CaCu [Cmcm]
functional: GGA-PBEsol
phonon-limited resistivity at 300 K along the best direction: 5.72 μΩ cm
ratio of the highest to the lowest resistivity by direction: 2.40
phonon-limited resistivity at 77 K by Ziman's formula: 1.57 μΩ cm
rise of the phonon-limited resistivity with temperature at 300 K: 0.35 % per K
Drude lifetime of the electrons at 300 K: 23.3 fs
plasma energy in PBEsol: 4.88 eV

Ta2Si [I4/mcm]
functional: GGA-PBEsol
phonon-limited resistivity at 300 K along the best direction: 27.66 μΩ cm
ratio of the highest to the lowest resistivity by direction: 1.64
phonon-limited resistivity at 77 K by Ziman's formula: 6.38 μΩ cm
rise of the phonon-limited resistivity with temperature at 300 K: 0.36 % per K
Drude lifetime of the electrons at 300 K: 11.2 fs
plasma energy in PBEsol: 3.42 eV

LiCaAuSn [F-43m]
functional: GGA-PBEsol
phonon-limited resistivity at 300 K along the best direction: 48.65 μΩ cm
ratio of the highest to the lowest resistivity by direction: 1.00
phonon-limited resistivity at 77 K by Ziman's formula: 9.96 μΩ cm
rise of the phonon-limited resistivity with temperature at 300 K: 0.35 % per K
Drude lifetime of the electrons at 300 K: 31.4 fs
plasma energy in PBEsol: 1.79 eV

YCo2Ge2 [I4/mmm]
functional: GGA-PBEsol
phonon-limited resistivity at 300 K along the best direction: 11.02 μΩ cm
ratio of the highest to the lowest resistivity by direction: 2.13
resistivity at 300 K of a square wire 8 nm wide: 19.7 μΩ cm

Ca2Pd3Zn [R-3m]
functional: GGA-PBEsol
phonon-limited resistivity at 300 K along the best direction: 6.64 μΩ cm
ratio of the highest to the lowest resistivity by direction: 1.86
phonon-limited resistivity at 77 K by Ziman's formula: 1.70 μΩ cm
rise of the phonon-limited resistivity with temperature at 300 K: 0.35 % per K
Drude lifetime of the electrons at 300 K: 28.2 fs
plasma energy in PBEsol: 4.25 eV

BaTaO3 [Pm-3m]
functional: GGA-PBEsol
phonon-limited resistivity at 300 K along the best direction: 8.67 μΩ cm
ratio of the highest to the lowest resistivity by direction: 1.00
resistivity at 300 K of a square wire 8 nm wide: 18.5 μΩ cm

YCu3Ga2 [Cmmm]
functional: r2SCAN meta-GGA
phonon-limited resistivity at 300 K along the best direction: 11.07 μΩ cm
ratio of the highest to the lowest resistivity by direction: 1.31
phonon-limited resistivity at 77 K by Ziman's formula in r2SCAN: 2.10 μΩ cm
rise of the phonon-limited resistivity with temperature at 300 K in r2SCAN: 0.356 % per K
Drude lifetime of the electrons at 300 K in r2SCAN: 11.5 fs
plasma energy in r2SCAN: 5.88 eV

NiAs-type CoSb [P63/mmc]
functional: r2SCAN meta-GGA
phonon-limited resistivity at 300 K along the best direction: 8.51 μΩ cm
ratio of the highest to the lowest resistivity by direction: 1.90
phonon-limited resistivity at 77 K by Ziman's formula in r2SCAN: 1.61 μΩ cm
rise of the phonon-limited resistivity with temperature at 300 K in r2SCAN: 0.361 % per K
Drude lifetime of the electrons at 300 K in r2SCAN: 15.6 fs
plasma energy in r2SCAN: 5.56 eV

AuTh2N2 [I4/mmm]
functional: GGA-PBEsol
phonon-limited resistivity at 300 K along the best direction: 16.47 μΩ cm
ratio of the highest to the lowest resistivity by direction: 10.53
phonon-limited resistivity at 77 K by Ziman's formula: 5.16 μΩ cm
rise of the phonon-limited resistivity with temperature at 300 K: 0.36 % per K
Drude lifetime of the electrons at 300 K: 18.3 fs
plasma energy in PBEsol: 3.37 eV

MgNb2B6 [P6/mmm]
functional: r2SCAN meta-GGA
phonon-limited resistivity at 300 K along the best direction: 14.05 μΩ cm
ratio of the highest to the lowest resistivity by direction: 3.09
phonon-limited resistivity at 77 K by Ziman's formula in r2SCAN: 1.31 μΩ cm
rise of the phonon-limited resistivity with temperature at 300 K in r2SCAN: 0.47 % per K
Drude lifetime of the electrons at 300 K in r2SCAN: 9.8 fs
plasma energy in r2SCAN: 5.25 eV

ScNiGa5 [P4/mmm]
functional: GGA-PBEsol
phonon-limited resistivity at 300 K along the best direction: 11.22 μΩ cm
ratio of the highest to the lowest resistivity by direction: 2.36
resistivity at 300 K of a square wire 8 nm wide: 21.3 μΩ cm

MoGeSi [P4/nmm]
functional: GGA-PBEsol
phonon-limited resistivity at 300 K along the best direction: 11.46 μΩ cm
ratio of the highest to the lowest resistivity by direction: 1.47
phonon-limited resistivity at 77 K by Ziman's formula: 1.44 μΩ cm
rise of the phonon-limited resistivity with temperature at 300 K: 0.40 % per K
Drude lifetime of the electrons at 300 K: 50.1 fs
plasma energy in PBEsol: 2.59 eV

LiMgCuBe3 [R3m]
functional: GGA-PBEsol
phonon-limited resistivity at 300 K along the best direction: 7.64 μΩ cm
ratio of the highest to the lowest resistivity by direction: 1.15
phonon-limited resistivity at 77 K by Ziman's formula: 0.43 μΩ cm
rise of the phonon-limited resistivity with temperature at 300 K: 0.48 % per K
Drude lifetime of the electrons at 300 K: 18.5 fs
plasma energy in PBEsol: 5.62 eV

L10 NiPd
functional: GGA-PBEsol
phonon-limited resistivity at 300 K along the best direction: 2.82 μΩ cm
mean spin polarisation of a current that phonons alone scatter: 71 %
size of the mean spin polarisation of a current that phonons alone scatter: 71 %
largest spin polarisation along any direction of a current that phonons alone scatter: 71 %

SrCaPt [F-43m]
functional: GGA-PBEsol
phonon-limited resistivity at 300 K along the best direction: 17.36 μΩ cm
ratio of the highest to the lowest resistivity by direction: 1.00
phonon-limited resistivity at 77 K by Ziman's formula: 3.74 μΩ cm
rise of the phonon-limited resistivity with temperature at 300 K: 0.34 % per K
Drude lifetime of the electrons at 300 K: 63.8 fs
plasma energy in PBEsol: 2.10 eV

Pd3PbBiS2 [R-3m]
functional: GGA-PBEsol
phonon-limited resistivity at 300 K along the best direction: 30.43 μΩ cm
ratio of the highest to the lowest resistivity by direction: 1.89
phonon-limited resistivity at 77 K by Ziman's formula: 9.61 μΩ cm
rise of the phonon-limited resistivity with temperature at 300 K: 0.35 % per K
Drude lifetime of the electrons at 300 K: 6.9 fs
plasma energy in PBEsol: 4.00 eV